{"compound": "Ti2Cu2In", "space_group": "P4/mbm, tetragonal", "method": "r2SCAN", "computed bandgap energy [eV]": 0.00}
{"compound": "Cs2BaPaSe4", "space_group": "P2/m, monoclinic", "method": "HSE06", "computed bandgap energy [eV]": 2.21}
{"compound": "Hf7SiO16", "space_group": "P-1, triclinic", "method": "HSE06", "computed bandgap energy [eV]": 6.14}
{"compound": "BaEr2NiO5", "space_group": "Immm", "method": "HSE06", "remark": "4f levels left out", "computed bandgap energy [eV]": 3.68}
{"compound": "La2MnTaN5", "space_group": "Cmc21, orthorhombic", "method": "HSE06", "computed bandgap energy [eV]": 0.00}
{"compound": "C6H16CaN14O10", "space_group": "P-1, triclinic", "method": "HSE06", "computed bandgap energy [eV]": 2.29}
{"compound": "CrTa2Te6", "space_group": "C2/m, monoclinic", "method": "HSE06", "computed bandgap energy [eV]": 0.00}
{"compound": "La3YP4", "space_group": "Cmmm, orthorhombic", "method": "HSE06", "computed bandgap energy [eV]": 0.00}
{"compound": "Tl2PtBrCl3", "space_group": "Amm2, orthorhombic", "method": "HSE06", "computed bandgap energy [eV]": 2.24}
{"compound": "Ca2CrRuO6", "space_group": "C2/m", "method": "r2SCAN+U", "computed bandgap energy [eV]": 0.85}
{"compound": "C6H18Cl2N18NiO4", "space_group": "P3, trigonal", "method": "HSE06", "computed bandgap energy [eV]": 5.45}
{"compound": "V3O5F", "space_group": "Pm, monoclinic", "method": "HSE06", "computed bandgap energy [eV]": 0.90}
{"compound": "Rb3Co(NO3)Cl4", "space_group": "Pnma, orthorhombic", "method": "r2SCAN+U", "computed bandgap energy [eV]": 3.53}
{"compound": "Na2TlCeBr6", "space_group": "R3, rhombohedral", "method": "r2SCAN+U", "computed bandgap energy [eV]": 2.14}
{"compound": "Sr2EuTeO6", "space_group": "P21/c", "method": "r2SCAN", "computed bandgap energy [eV]": 0.00}
{"compound": "TlSrI3", "space_group": "Cmcm", "method": "HSE06", "computed bandgap energy [eV]": 4.13}
{"compound": "C10H9BrO5", "space_group": "P-1, triclinic", "method": "HSE06", "computed bandgap energy [eV]": 3.67}
{"compound": "Li3RuH7", "space_group": "P42/mnm, tetragonal", "method": "HSE06", "computed bandgap energy [eV]": 3.83}
{"compound": "Y2Ni2Ga", "space_group": "Cmmm", "method": "r2SCAN", "computed bandgap energy [eV]": 0.00}
{"compound": "Tl5YF8", "space_group": "I-4", "method": "HSE06", "computed bandgap energy [eV]": 3.97}
{"compound": "Na5GaPb2", "space_group": "P21/m, monoclinic", "method": "r2SCAN", "computed bandgap energy [eV]": 0.10}
{"compound": "Na5NdW4O16", "space_group": "I41/a, tetragonal", "method": "r2SCAN", "remark": "4f levels left out", "computed bandgap energy [eV]": 5.21}
{"compound": "Sc5VN6", "space_group": "C2/m", "method": "HSE06", "computed bandgap energy [eV]": 0.13}
{"compound": "ordered HfSe1.5S1.5", "space_group": "Pm, monoclinic", "method": "HSE06", "computed bandgap energy [eV]": 1.28}